Calculated properties

We ran DFT-r2SCAN on CoNiPd₃ (space group P2₁/m, No. 11) and found that its EFG V_zz (Co) is 5.85 ×10²¹ V/m², its asymmetry parameter of the electric field gradient at Co is 0.09, its magnitude of e²qQ/h at the Co site is 59.4 MHz, its max. NQR freq. (Co) is 12.7 MHz, its EFG V_zz (Ni) is -1.74 ×10²¹ V/m² and its asymmetry parameter of the electric field gradient at Ni is 0.95.

When Y₂CoRhGa (space group Imm2, No. 44) is calculated with DFT-r2SCAN, the EFG V_zz (Y) is -5.45 ×10²¹ V/m², the asymmetry parameter of the electric field gradient at Y is 0.90, the EFG V_zz (Co) is 2.80 ×10²¹ V/m², the asymmetry parameter of the electric field gradient at Co is 0.54, the magnitude of e²qQ/h at the Co site is 28.4 MHz and the max. NQR freq. (Co) is 5.90 MHz.

When RhPt₄Cu₇ (space group P3̄m1, No. 164) is calculated with DFT-r2SCAN, the EFG V_zz (Rh) is -3.34 ×10²¹ V/m² and the asymmetry parameter of the electric field gradient at Rh is 0.00.

We ran DFT-r2SCAN on Mg₂Pd₉Sn (space group I4mm, No. 107) and found that its EFG V_zz (Sn) is -1.72 ×10²¹ V/m² and its asymmetry parameter of the electric field gradient at Sn is 0.00.

We ran DFT-r2SCAN on ScCo₄Ru (space group F4̄3m, No. 216) and found that its EFG V_zz (Sc) is 0.00 ×10²¹ V/m², its EFG V_zz (Co) is -4.65 ×10²¹ V/m², its asymmetry parameter of the electric field gradient at Co is 0.00, its magnitude of e²qQ/h at the Co site is 47.2 MHz, its max. NQR freq. (Co) is 10.1 MHz and its EFG V_zz (Ru) is 0.00 ×10²¹ V/m².

We ran DFT-r2SCAN on Sc3RuRh2Si3 (space group Amm2) and found that its EFG V_zz (Ru) is 8.19 ×10²¹ V/m², its asymmetry parameter of the electric field gradient at Ru is 0.14, its magnitude of e²qQ/h at the Ru site is 91.1 MHz, its max. NQR freq. (Ru) is 27.2 MHz, its EFG V_zz (Rh) is 5.18 ×10²¹ V/m² and its asymmetry parameter of the electric field gradient at Rh is 0.64.

We ran r2SCAN+rVV10 on NaAg₃Br₄ (space group I4̄2m, No. 121) and found that its EFG V_zz (Na) is 0.033 ×10²¹ V/m², its asymmetry parameter of the electric field gradient at Na is 0.00, its magnitude of e²qQ/h at the Na site is 0.084 MHz, its max. NQR freq. (Na) is 0.042 MHz, its EFG V_zz (Br) is -10.6 ×10²¹ V/m² and its asymmetry parameter of the electric field gradient at Br is 0.09.

When BaSe₂ (space group C2/c, No. 15) is calculated with r2SCAN+rVV10, the EFG V_zz (Ba) is -3.01 ×10²¹ V/m², the asymmetry parameter of the electric field gradient at Ba is 0.41, the magnitude of e²qQ/h at the Ba site is 17.2 MHz, the max. NQR freq. (Ba) is 8.82 MHz, the EFG V_zz (Se) is 58.3 ×10²¹ V/m² and the asymmetry parameter of the electric field gradient at Se is 0.10.

We ran DFT-r2SCAN on HfZrO4 (space group P-4m2) and found that its EFG V_zz (Hf) is 16.2 ×10²¹ V/m², its asymmetry parameter of the electric field gradient at Hf is 0.00, its magnitude of e²qQ/h at the Hf site is 1316 MHz, its max. NQR freq. (Hf) is 282 MHz, its EFG V_zz (Zr) is 5.67 ×10²¹ V/m² and its asymmetry parameter of the electric field gradient at Zr is 0.00.

We ran DFT-r2SCAN on Zn₂Ti₂SnO₇ (space group Cmc2₁, No. 36) and found that its EFG V_zz (Zn) is -1.22 ×10²¹ V/m², its asymmetry parameter of the electric field gradient at Zn is 0.81, its magnitude of e²qQ/h at the Zn site is 3.61 MHz, its max. NQR freq. (Zn) is 0.984 MHz, its EFG V_zz (Ti) is 3.11 ×10²¹ V/m² and its asymmetry parameter of the electric field gradient at Ti is 0.19.

We ran r2SCAN+rVV10 on C₁₃H₁₀ClI₂N (space group C2/c, No. 15) and found that its EFG V_zz (N) is 3.13 ×10²¹ V/m², its asymmetry parameter of the electric field gradient at N is 0.96, its magnitude of e²qQ/h at the N site is 1.55 MHz, its max. NQR freq. (N) is 1.53 MHz, its EFG V_zz (I) is 124 ×10²¹ V/m² and its asymmetry parameter of the electric field gradient at I is 0.06.

We ran r2SCAN+U on Li6CrCl8 (space group I4/mmm) and found that its EFG V_zz (Cr) is -8.58 ×10²¹ V/m², its asymmetry parameter of the electric field gradient at Cr is 0.00, its magnitude of e²qQ/h at the Cr site is 31.1 MHz and its max. NQR freq. (Cr) is 15.6 MHz.

We ran r2SCAN+U+rVV10 on CsAgVBr6 (space group C2) and found that its EFG V_zz (Cs) is -5.82 ×10²¹ V/m², its asymmetry parameter of the electric field gradient at Cs is 0.11, its magnitude of e²qQ/h at the Cs site is 0.483 MHz, its max. NQR freq. (Cs) is 0.103 MHz, its EFG V_zz (Ag) is -5.58 ×10²¹ V/m² and its asymmetry parameter of the electric field gradient at Ag is 0.14.

When LaNd₅N₆ (space group C2/m, No. 12) is calculated with DFT-r2SCAN, the EFG V_zz (La) is -0.48 ×10²¹ V/m², the asymmetry parameter of the electric field gradient at La is 0.56, the magnitude of e²qQ/h at the La site is 2.41 MHz and the max. NQR freq. (La) is 0.500 MHz.

We ran DFT-r2SCAN on Lu₇Ni₂Te₂ (space group Imm2, No. 44) and found that its EFG V_zz (Ni) is 5.15 ×10²¹ V/m², its asymmetry parameter of the electric field gradient at Ni is 0.22, its magnitude of e²qQ/h at the Ni site is 20.2 MHz and its max. NQR freq. (Ni) is 10.2 MHz.

When Ir3PdGe4 (space group Pm) is calculated with DFT-r2SCAN, the EFG V_zz (Pd) is 7.47 ×10²¹ V/m², the asymmetry parameter of the electric field gradient at Pd is 0.80, the magnitude of e²qQ/h at the Pd site is 119 MHz and the max. NQR freq. (Pd) is 32.6 MHz.